{"compound": "Ti3Nb2Al2C3", "space_group": "R3m", "system": "V(C) (q = 0) (site 1 of 3), 40-atom simulation cell, with respect to the elemental phases", "method": "hybrid DFT (HSE06)", "remark": "doubtful: it includes the strain energy of another functional's geometry", "defect formation enthalpy ΔH_f [eV]": 2.63}
{"compound": "Ag15In4Sn", "space_group": "P4/mmm", "system": "neutral In vacancy (site 2 of 2), 40-atom cell, from the pure elements", "method": "r2SCAN+rVV10", "defect formation enthalpy ΔH_f [eV]": 1.00}